Computed values

* pristine p(2×2)-reconstructed Si(100) with buckled dimers, Cl atom (in Cl2MoO; bonded to Mo; Cl-Mo 2.23 Å) of reacted MoOCl4 (split into Cl2MoO (on Si) and 2 × Cl (on Si)), coverage 0.85 per nm²: r2SCAN ΔSCF on r2SCAN+rVV10 geometries (remark: not checked against measurements; other products may be lower) Cl 2p3/2 initial-state shift vs. Mo-bound Cl in MoOCl₄(g) -0.08 eV
* interstitial O in amorphous In-Zn-O with an In/Zn atomic ratio of 1/2, mean over sites, Fermi level at the conduction band minimum, against ½O2: DD-PBE0 (remark: a learned potential made the glass; not checked against measurements, and a related check on crystals missed) charged-state formation energy (q = 0) 0.76 eV, charged-state formation energy (q = -2) -1.16 eV